formula  case  theory  remark  ionization potential [eV]
strontianite (CO₃Sr)  (001) face, 8.5 Å film  PBE+D3  -  4.1
BiSb₃Se₃Te₃  neutral Se antisite on the Te site (site 3 of 3) in a sheet, 20-atom cell  PBEsol+D3(BJ)  doubtful  5.1